- rhombohedral GeSi6C [R3m, no. 160], (11-20)-oriented surface, film thickness 3.7 Å: r²SCAN+SOC surface formation energy 0.98 J/m^2
- Cs2K2OsO4 [C2/m], (010) surface, 9.6 Å film: DFT-HSE06 surface formation energy 0.43 J/m^2
- tetragonal RbAlO2 [I-42d, no. 122], (110)-oriented surface, film thickness 7.9 Å: SevenNet-l3i5 (machine-learned potential) surface formation energy 1.08 J/m^2
- tetragonal RhPd3 [I4/mmm, no. 139], (100)-oriented surface, film thickness 7.7 Å: DFT (LDA) (remark: doubtful: it includes the strain energy of another functional's geometry) surface formation energy 2.40 J/m^2